Calculated properties

Compound, Symmetry, System, Functional, Remark, Formation enthalpy [eV]
VNi5, Cmmm, "neutral missing Ni atom (site 2 of 3), 36-atom supercell, Ni-rich conditions", r²SCAN+rVV10, doubtful: it includes the strain energy of another functional's geometry, 1.8
Y4Pd3Ge, Pmm2, "neutral Y vacancy (next to 4 Ge and 3 Pd), 32-atom cell, from the pure elements", PBEsol, -, 3.3
MoO2Cl2, Cc, "neutral missing Cl atom (site 2 of 2), 30-atom cell, chemical potentials of the pure elements", mBEEF, doubtful: it includes the strain energy of another functional's geometry, 1.4
TaIr7, Fm-3m, "neutral missing Ir atom (next to 10 Ir and 2 Ta), 32-atom supercell, Ta-rich conditions", PET-OMat-S (machine-learned potential), -, 1.9
PdNiIn2Bi, P3m1, "neutral In-on-Pd antisite defect, 30-atom cell, chemical potentials of the pure elements", SevenNet-0 (machine-learned potential), -, 1.7
LaH2Cl, -, "neutral missing Cl atom in a sheet, 72-atom cell, chemical potentials of the pure elements", r²SCAN, -, 4.4
BaAuAl6, P4/mmm, "neutral missing Al atom (5-fold site), 32-atom cell, chemical potentials of the pure elements", PBEsol, -, 1.4
Sn3PtS8, R-3m, "neutral Sn-on-S antisite (next to 1 Pt and 2 Sn), 24-atom cell, from the pure elements", rev-vdW-DF2, -, 1.1
Sr3Rh2Cu, R-3c, "neutral missing Sr atom, 24-atom cell, chemical potentials of the pure elements", vdW-DF-cx, doubtful: it includes the strain energy of another functional's geometry, 2.6
Ca2Ir5B4, Fmmm, "neutral missing Ir atom (site 1 of 3), 44-atom cell, chemical potentials of the pure elements", HSE06, doubtful: it includes the strain energy of another functional's geometry, 3.1
Sr6N2BiSb, Fm-3m, "neutral missing N atom, 30-atom cell, chemical potentials of the pure elements", r²SCAN, -, 3.1
Ti3AgCu4, Pmm2, "neutral missing Ti atom (next to 8 Cu and 4 Ti), 32-atom cell, chemical potentials of the pure elements", N12, doubtful: it includes the strain energy of another functional's geometry, 1.9
Ba4SrSn3O12, Im-3m, "neutral missing O atom (next to 1 Sn), 40-atom cell, chemical potentials of the pure elements", r²SCAN, -, -0.3
ordered Sn0.5Ge0.5S0.25Te0.75, R3m, "neutral missing Ge atom (next to 3 S and 3 Te), 32-atom cell, chemical potentials of the pure elements", HSE06, doubtful: it includes the strain energy of another functional's geometry, 0.5
YScO3, R-3, "neutral interstitial Sc, 40-atom cell, chemical potentials of the pure elements", HSE06, doubtful: it includes the strain energy of another functional's geometry, 3.2
Cu2ZnGeS3Te, Cm, "neutral missing Zn atom, 32-atom cell, chemical potentials of the pure elements", LDA, doubtful: it includes the strain energy of another functional's geometry, 1.7
GaBNP, -, "neutral missing Ga atom in a sheet, 32-atom cell, chemical potentials of the pure elements", r²SCAN, doubtful: it includes the strain energy of another functional's geometry, 5.5
PdSnSe3, C2/m, "neutral missing Pd atom, 30-atom cell, chemical potentials of the pure elements", rVV10, -, 1.9
Hf2Zr2O, P4/mmm, "neutral missing Hf atom (12-fold site), 40-atom cell, chemical potentials of the pure elements", BEEF-vdW, doubtful: it includes the strain energy of another functional's geometry, 2.8
VNbCSn, P-6m2, "neutral V vacancy, 32-atom cell, from the pure elements", r²SCAN, -, 2.3
ordered Cs0.25Rb0.25K0.5Cl, P2/m, "neutral missing Cs atom, 32-atom cell, chemical potentials of the pure elements", PBEsol, -, 5.2
Ba3FeSb2O6, P-3m1, "neutral missing Sb atom, 36-atom cell, chemical potentials of the pure elements", PBEsol, not the ground state, 0.2
Ca2Pd4Ge3Si, P-4m2, "neutral Ge-on-Ca antisite, 30-atom cell, from the pure elements", BEEF-vdW, doubtful: it includes the strain energy of another functional's geometry, 2.9
Ti3Ir2Ge3, P-62m, "neutral Ti-on-Ir antisite, 24-atom cell, from the pure elements", vdW-DF2, -, 1.6
ordered InSe0.75S0.25, -, "neutral missing Se atom (site 3 of 6) in a sheet, 32-atom cell, chemical potentials of the pure elements", r²SCAN+rVV10, doubtful: it includes the strain energy of another functional's geometry, 2.5
Zr3Ge3N8, Imm2, "neutral missing N atom (next to 3 Ge and 1 Zr), 28-atom cell, chemical potentials of the pure elements", PET-OMAD-S (machine-learned potential), -, 1.5
In5AlP6, Pmm2, "neutral Al-on-P antisite defect (site 3 of 4), 24-atom cell, chemical potentials of the pure elements", SevenNet-l3i5 (machine-learned potential), -, 1.8
InGa5P4As2, Cm, "neutral Ga vacancy (site 3 of 5), 36-atom cell, from the pure elements", AM05, doubtful: it includes the strain energy of another functional's geometry, 3.6
Y2ZnIn, Fm-3m, "neutral missing Y atom, 32-atom cell, chemical potentials of the pure elements", r²SCAN+D3(BJ)-ATM+SOC, -, 2.2
Al2BP3, Cm, "neutral missing Al atom (site 2 of 4), 72-atom cell, chemical potentials of the pure elements", PET-OMat-S (machine-learned potential), -, 3.7
HfMoCr4, F-43m, "neutral missing Cr atom, 24-atom cell, chemical potentials of the pure elements", r²SCAN, -, 2.5
BaSr3Pd, I4mm, "neutral missing Sr atom (9-fold site), 25-atom cell, chemical potentials of the pure elements", HSE06, doubtful: it includes the strain energy of another functional's geometry, 1.2